First-principles data

Q: What does HSE06 give for the Se3SiY4 (100) surface (I4/mmm, No. 139) (14.3 Å thick)?
A: The electron work function is 2.8 eV.

Q: What does HSE06 give for the (001) surface of Co4Ni5 (I4/mmm) (6.9 Å film) (remark: doubtful: the run may have ended in a false, metastable or unconverged electronic or spin state)?
A: The electron work function is 4.3 eV.

Task: estimate the LDA result for the AgSbSe (010) surface (Pnma, No. 62) (8.6 Å thick).
Answer: electron work function 5.0 eV

Task: estimate the vdW-DF3-opt1 result for the Ni2PtW (100) surface (I-4m2, No. 119) (7.3 Å thick).
Answer: electron work function 5.3 eV

Task: estimate the HISS result for the CoFe4Pt3 (100) surface (I4/mmm, No. 139) (7.5 Å thick) (remark: doubtful: the cells may be in different spin or electronic states, so their differences needn't come from the stated change).
Answer: electron work function 4.6 eV

Q: What does HSE06 give for a thin film exposing the (110) face of CoLaP2Pd (film thickness ca. 8 Å, Miller indices {100} referred to the underlying tetragonal lattice)?
A: The electron work function is 4.1 eV.

Q: What does N12 give for the CrHf2N3 (010) surface (Immm, No. 71) (8.9 Å thick)?
A: The electron work function is 2.4 eV.

Q: What does HISS+SOC give for the GaGe2Ni2 (100) surface (Pmmn, No. 59) (4.0 Å thick) (remark: doubtful)?
A: The electron work function is 4.7 eV.

Task: estimate the PBEsol result for a thin film exposing the (110) face of MgNi2Zr (~9 Å thick).
Answer: electron work function 3.9 eV

Task: estimate the PBEsol result for the N6RuTi3Zr2 (010) surface (C2/m, No. 12) (13.8 Å thick).
Answer: electron work function 3.2 eV

Task: estimate the HSE06 result for a thin film exposing the (10-10) face of EuMg2 (~11 Å thick, outermost Eu replaced by Y).
Answer: electron work function 3.3 eV

Q: What does r2SCAN+D3(BJ)-ATM give for the AuCuZn2 (100) surface (Pmmn, No. 59) (6.6 Å thick)?
A: The electron work function is 4.7 eV.

Q: What does LDA give for the Al5Pt4Rh (101) surface (P4/m, No. 83) (8.5 Å thick)?
A: The electron work function is 4.6 eV.

Q: What does rev-vdW-DF2 give for a thin film exposing the (10-10) face of CoSn (~10 Å thick, outermost Sn replaced by Si)?
A: The electron work function is 5.0 eV.

Task: estimate the vdW-DF-cx result for the Mo2RhTa3 (010) surface (Cmmm, No. 65) (13.4 Å thick).
Answer: electron work function 4.5 eV

Q: What does HISS give for an atomically thin sheet of Cr2PdTe6?
A: The electron work function is 5.7 eV.

Q: What does HSE06 give for the (010) surface of Sn2Si3C4Ge (Imm2) (6.9 Å film) (remark: doubtful)?
A: The electron work function is 4.9 eV.

Q: What does WC give for the (110) surface of AuCu2 (I4/mmm) (8.6 Å film)?
A: The electron work function is 5.1 eV.

Q: What does r2SCAN give for the Ga2IrLa5 (010) surface (Pbam, No. 55) (12.1 Å thick)?
A: The electron work function is 2.6 eV.

Q: What does HISS give for the PdPtZn4 (100) surface (C2/m, No. 12) (16.2 Å thick) (remark: doubtful)?
A: The electron work function is 3.9 eV.

Task: estimate the r2SCAN+SOC result for the (10-10) surface of MnAl5 (P-62m) (4.0 Å film) (remark: doubtful).
Answer: electron work function 4.2 eV

Task: estimate the WC result for the Ag5Sn (100) surface (Cmmm, No. 65) (8.4 Å thick) (remark: doubtful).
Answer: electron work function 4.2 eV

Q: What does PBEsol give for the Al5CuMn4 (110) surface (P4/mmm, No. 123) (5.8 Å thick)?
A: The electron work function is 4.7 eV.

Task: estimate the r2SCAN+D3(BJ)-ATM result for the GeS4Sc5 (110) surface (I4/m, No. 87) (11.7 Å thick).
Answer: electron work function 2.6 eV